DFT results

- MoO2Cl adsorbed on Mo(110): RPBE//rev-vdW-DF2 (remark: the same calculation in rev-vdW-DF2 missed its lab check on binding energies; some starts fell apart, so it may be short-lived) harmonic ΔG_ads at 200 °C, 10 Pa -2.30 eV, harmonic ΔG_ads at 300 °C, 10 Pa -2.00 eV, harmonic ΔG_ads at 400 °C, 10 Pa -1.70 eV
- HCHO on Ru(10-15): r2SCAN+rVV10//rev-vdW-DF2 (remark: the same calculation in rev-vdW-DF2 missed its lab check on binding energies) harmonic ΔG_ads at 200 °C, 10 Pa -0.82 eV, harmonic ΔG_ads at 300 °C, 10 Pa -0.58 eV, harmonic ΔG_ads at 400 °C, 10 Pa -0.33 eV
- MoF4 adsorbed on Si-terminated hexagonal MoSi2(10-11): optB88-vdW//rev-vdW-DF2 (remark: the same calculation in rev-vdW-DF2 missed its lab check on binding energies; the surface itself rearranges) harmonic ΔG_ads at 200 °C, 10 Pa -1.15 eV, harmonic ΔG_ads at 300 °C, 10 Pa -0.84 eV, harmonic ΔG_ads at 400 °C, 10 Pa -0.53 eV
- Al(N(CH3)2)F2 adsorbate on RuAl(100) with Al termination: rev-vdW-DF2 (remark: this method missed its lab check on binding energies) harmonic ΔG_ads at 200 °C, 10 Pa -1.50 eV, harmonic ΔG_ads at 300 °C, 10 Pa -1.21 eV, harmonic ΔG_ads at 400 °C, 10 Pa -0.92 eV